First-principles data

Q: What does HSE06 give for CuAuBi$_{2}$Te$_{6}$ (#8) (+1.6% uniaxial deformation along [001])?
A: The theoretical minimum direct band gap is 0.632 eV, the E(ε) − E(0) is 1.318 meV atom⁻¹ and the σ$_{uniaxial}$ (tensile > 0) is 0.777 GPa.

Task: estimate the HSEsol result for SnSi2O6 (C2) (on the lattice of Si2GeO6).
Answer: theoretical minimum direct band gap 5.254 eV

Q: What does SCAN give for YAuSnS$_{3}$ (#63) ((001) plane strained biaxially by +0.75%)?
A: The theoretical minimum direct band gap is 1.161 eV.

Task: estimate the LDA result for PbZnTe$_{2}$ (#12) (remark: doubtful: the gap is so narrow that the bands may be crossed or inverted).
Answer: theoretical minimum direct band gap 0.440 eV